Simulation summary

gas-phase ion-pair dissociation e⁻ + WCl2Br → WClBr⁺ + Cl⁻ + e⁻
functional: CCSD(T)//ωB97X-D3(BJ)
remark: not checked against measurements
0 K thermochemical threshold energy: 8.75 eV

gas-phase electron–TeBr2 collision process yielding the TeBr⁺ fragment ion, a neutral Br atom and 2 free electrons
functional: r2SCAN-D4//ωB97X-D3(BJ)
remark: not checked against measurements
0 K thermochemical threshold energy: 10.69 eV

gas-phase ion-pair formation e⁻ + Nb(NtBu)Br3 → Nb(NtBu)Br2⁺ + Br⁻ + e⁻
functional: ωB97M-V//ωB97X-D3(BJ)
remark: not checked against measurements
0 K thermochemical threshold energy: 8.12 eV

gas-phase dissociative ionization e⁻ + CF3C≡CF → C3F3⁺ + F + 2 e⁻, parent molecule: tetrafluoropropyne
functional: r2SCAN-D4//ωB97X-D3(BJ)
0 K thermochemical threshold energy: 12.79 eV

gas-phase dissociative ionization e⁻ + LaCl2(NHMe) → LaCl(NHMe)⁺ + Cl + 2 e⁻
functional: B2GP-PLYP-D3(BJ)//ωB97X-D3(BJ)
remark: not checked against measurements
0 K thermochemical threshold energy: 10.65 eV

electron-attachment-induced ligand dissociation of gaseous AlF3(py) into AlF3⁻ and py, py: pyridine
functional: ωB97M-V//ωB97X-D3(BJ)
remark: not checked against measurements
0 K thermochemical threshold energy: 1.00 eV

gas-phase dissociative ionization e⁻ + ZnMe(NCO) → ZnMe⁺ + NCO + 2 e⁻
functional: r2SCAN-D4//ωB97X-D3(BJ)
remark: not checked against measurements
0 K thermochemical threshold energy: 11.91 eV

Si(NH2)⁻ formation by electron attachment to gas-phase SiCl(NH2) with loss of a neutral chlorine atom
functional: CCSD(T)//ωB97X-D3(BJ)
remark: not checked against measurements; a ground state's spin is unsure
0 K thermochemical threshold energy: 4.44 eV

the gas-phase dissociative ionization e⁻ + In(NH2)3 → In(NH2)2 + NH2⁺ + 2 e⁻
functional: PBE0-D3(BJ)//ωB97X-D3(BJ)
remark: not checked against measurements
0 K thermochemical threshold energy: 13.99 eV

gas-phase electron–IO2 collision process yielding the IO⁺ fragment ion, a neutral O atom and 2 free electrons
functional: B2GP-PLYP-D3(BJ)//ωB97X-D3(BJ)
remark: not checked against measurements
0 K thermochemical threshold energy: 12.09 eV

the gas-phase ion-pair formation e⁻ + PH2(OMe) → PH2⁻ + OCH3⁺ (rearranged) + e⁻
functional: B2GP-PLYP-D3(BJ)//ωB97X-D3(BJ)
remark: not checked against measurements
0 K thermochemical threshold energy: 9.39 eV

gas-phase ion-pair formation e⁻ + AlMe2(SH) → AlMe(SH)⁺ + CH3⁻ + e⁻
functional: B2GP-PLYP-D3(BJ)//ωB97X-D3(BJ)
remark: not checked against measurements
0 K thermochemical threshold energy: 10.13 eV

the gas-phase dissociative ionization e⁻ + Mg(OH)2 → Mg(OH) + OH⁺ + 2 e⁻
functional: B2GP-PLYP-D3(BJ)//ωB97X-D3(BJ)
remark: not checked against measurements
0 K thermochemical threshold energy: 17.55 eV

gas-phase dissociative electron attachment e⁻ + GeCl2(NEtMe) → GeCl2 + NEtMe⁻
functional: PBE0-D3(BJ)//ωB97X-D3(BJ)
remark: not checked against measurements
0 K thermochemical threshold energy: 0.74 eV

gas-phase dissociative electron attachment e⁻ + SnMeI2 → SnI2 + CH3⁻
functional: B2GP-PLYP-D3(BJ)//ωB97X-D3(BJ)
remark: not checked against measurements
0 K thermochemical threshold energy: 1.04 eV

the gas-phase dissociative electron attachment e⁻ + GaMe2(hfac) → GaMe(hfac)⁻ + CH3, hfac: hexafluoroacetylacetonato
functional: B2GP-PLYP-D3(BJ)//ωB97X-D3(BJ)
remark: not checked against measurements; a ground state's spin is unsure
0 K thermochemical threshold energy: 1.42 eV

gas-phase dissociative ionization e⁻ + NiCpF → NiCp + F⁺ + 2 e⁻
functional: PBE0-D3(BJ)//ωB97X-D3(BJ)
remark: not checked against measurements
0 K thermochemical threshold energy: 22.59 eV

gas-phase ion-pair dissociation e⁻ + TiCl2Br → TiClBr⁺ + Cl⁻ + e⁻
functional: ωB97M-V//ωB97X-D3(BJ)
remark: not checked against measurements
0 K thermochemical threshold energy: 8.89 eV

gas-phase dissociative electron attachment e⁻ + IrMeF3 → IrMeF2 + F⁻
functional: r2SCAN-D4//ωB97X-D3(BJ)
remark: not checked against measurements; a ground state's spin is unsure
0 K thermochemical threshold energy: -0.14 eV

the gas-phase ion-pair formation e⁻ + NiCl(OH) → Ni(OH)⁺ + Cl⁻ + e⁻
functional: B2GP-PLYP-D3(BJ)//ωB97X-D3(BJ)
remark: not checked against measurements
0 K thermochemical threshold energy: 9.07 eV

the gas-phase dissociative electron attachment e⁻ + SeCl(OiPr) → SeCl⁻ + OiPr
functional: ωB97M-V//ωB97X-D3(BJ)
remark: not checked against measurements
0 K thermochemical threshold energy: -0.04 eV

fragmentation of a free PtS molecule into atomic platinum and the S⁻ anion upon electron capture
functional: PBE0-D3(BJ)//ωB97X-D3(BJ)
remark: not checked against measurements; includes a large, rough spin-orbit shift; a ground state's spin is unsure
0 K thermochemical threshold energy: 1.95 eV

gas-phase dissociative ionization e⁻ + WOCl4(NCMe) → WOCl3(NCMe)⁺ + Cl + 2 e⁻, NCMe: acetonitrile
functional: r2SCAN-D4//ωB97X-D3(BJ)
remark: not checked against measurements
0 K thermochemical threshold energy: 10.01 eV

gas-phase dissociative ionization e⁻ + AlMe2(OEt) → AlMe2⁺ + OEt + 2 e⁻
functional: PBE0-D3(BJ)//ωB97X-D3(BJ)
remark: not checked against measurements; a structure keeps a stray imaginary mode
0 K thermochemical threshold energy: 10.88 eV